First-principles data

[r2SCAN meta-GGA] LaCuIn2, (001) film, about 11 Å thick (on the ordered crystal's own axes): vacuum work function = 4.1 eV
[r²SCAN+rVV10] MgSc4C2S (space group P-6m2), neutral S vacancy, 32-atom cell, from the pure elements: defect formation energy = 4.8 eV
[DFT (PBEsol)] K₂TlSbCl₆ (space group R3), neutral missing potassium atom (VK) (site 2 of 2), supercell of 30 atoms (remark: doubtful: the moment doesn't fit the electron count, so bands are partly filled on this k-mesh): cell spin magnetic moment = 0.555 μB, highest spin magnetic moment among all atomic sites = 0.078 μB
[PBEsol+SOC] Ru₂Co (space group P3̄m1), (0001) surface, film 6.3 angstroms in thickness: surface formation energy = 2.7 J/m^2
[HSE12s] Ca₂Pt₂Sn (space group C2/m), substitutional indium impurity at the tin site (InSn), 1 out of 6: DOS near EF (about ±0.4 eV) = 0.364 states/eV per atom
[r2SCAN meta-GGA] ordered Hf₀.₅Zr₁.₅Pd (space group P4mm): lattice constant a = 3.310 angstrom, cell length c = 10.86 angstrom
[PET-OMat-S (machine-learned potential)] CoAuCuSn₃ (space group P3̄m1), (101̄0) surface, film 7.0 angstroms in thickness: surface formation energy = 0.7 J/m^2
[HISS] ThSi2-type yttrium disilicide (space group I4₁/amd), substitutional aluminum impurity at the silicon site (AlSi), 1 out of 20: DOS near EF (about ±0.4 eV) = 0.346 states/eV per atom
[r2SCAN meta-GGA] H₄MnO₂Br₂ (space group C2/m), neutral native manganese interstitial (Mnᵢ), supercell size: 36 atoms, reference: pure elements (remark: not the ground state; doubtful: it includes the strain energy of another functional's geometry): defect formation energy = 1.2 eV
[DD-r²SCANH] antimony sulphoiodide (space group C2/m), neutral antimony on the iodine site (SbI), supercell of 36 atoms: calculated maximum bandgap in the neighbourhood of the Fermi energy = 1.510 eV, calculated gap between the highest occupied and lowest unoccupied levels = 1.510 eV [lab value: undoped SbSI (phase not stated): optical gap 1.95 eV (single crystal, light polarized perpendicular to spontaneous polarization, optical absorption)]
[DFT (PBEsol)] MgSc₄PdCu₂ (space group R3̄m), (112̄0) surface, film 4.7 angstroms in thickness: vacuum work function = 3.6 eV
[HSE06 hybrid DFT] Li2TeF6 (space group P-31m), (10-10) surface, 13.1 Å film: valence band maximum below the vacuum level = 7.2 eV
[HSEsol] Au3Ag7Zn (space group P3), neutral Au interstitial, 33-atom cell (remark: doubtful): DOS near EF (about ±0.4 eV) = 0.211 states/eV per atom
[rVV10] Fe₁₁Si₅ (space group Pm3̄m), substitutional tin impurity at the iron site (SnFe) (next to 8 Fe), 4.55% Sn-doped: DOS near EF (about ±0.4 eV) = 0.731 states/eV per atom, spin polarization around the Fermi energy = 39.00 %, cell spin magnetic moment = 20.18 μB, highest spin magnetic moment among all atomic sites = 2.611 μB
[HSE06 hybrid DFT] Fr₂PdH₆ (space group Fm3̄m), neutral native hydrogen interstitial (Hᵢ), supercell of 36 atoms (remark: doubtful: two programs disagree under PBEsol): highest spin magnetic moment among all atomic sites = 0.883 μB
[HSE06 hybrid DFT] La₂FeZnO₆ (space group R3̄), neutral missing oxygen atom (VO), supercell of 40 atoms (remark: doubtful: the run may have ended in a false, metastable or unconverged electronic or spin state): cell spin magnetic moment = 8 μB, highest spin magnetic moment among all atomic sites = 3.349 μB
[DFT (PBEsol)] Ba₅Zn₄Ga (space group P4/mmm): K0 = 25 GPa
[r2SCAN meta-GGA] Mg4In3 (space group P63/m), Si substituting for In, 5.56% Si: DOS near EF (about ±0.4 eV) = 0.387 states/eV per atom
[MS1] InGaPSb (space group Pmm2), neutral indium on the antimony site (InSb) (next to 4 In), supercell of 32 atoms: calculated gap between the highest occupied and lowest unoccupied levels = 0.000 eV
[HSE06 hybrid DFT] RhGa₃ (space group P4₂/mnm), (100) surface, film 9.7 angstroms in thickness: DOS near EF (about ±0.2 eV) = 0.336 states/eV per atom
[r2SCAN meta-GGA] YCu3Ga2 (space group P63/mmc), Si substituting for Ga, 1 in 12: substitution energy = -0.2 eV
[optB88-vdW] SrAl₂Te₄ (space group Cccm), neutral aluminum on the tellurium site (AlTe) (site 2 of 2), supercell size: 28 atoms, reference: pure elements (remark: doubtful: it includes the strain energy of another functional's geometry): defect formation energy = 3.5 eV
[r2SCAN meta-GGA] La₄Pd₂Ag₅ (space group P2/m), (001) surface, film 8.9 angstroms in thickness: average nearest-neighbor distance = 2.858 angstrom, film thickness t from the outermost nuclear positions = 7.584 angstrom, separation of the closest pair of atoms = 2.748 angstrom
[DFT (PBEsol)] nickel titanium oxide (space group R3c), substitutional arsenic impurity at the oxygen site (AsO), 1 out of 24 (remark: not the ground state; doubtful): calculated maximum bandgap in the neighbourhood of the Fermi energy = 0.207 eV